When BaBe2MgB2O6F2 [P-3] is calculated with HSE06, the crystallographic density Dx is 3.941 g cm⁻³, the average distance from each atom to its closest neighbor is 1.593 Å, the length of lattice vector a is 4.582 Å, the c is 7.771 Å and the mean Mg-site bond distance (CN = 6) is 2.113 Å.

When Zr2ZnC [P63/mmc] is calculated with r2SCAN, the crystallographic density Dx is 6.311 g cm⁻³, the average distance from each atom to its closest neighbor is 2.477 Å, the length of lattice vector a is 3.314 Å, the c is 14.38 Å and the mean Zn-site bond distance (CN = 12) is 3.159 Å.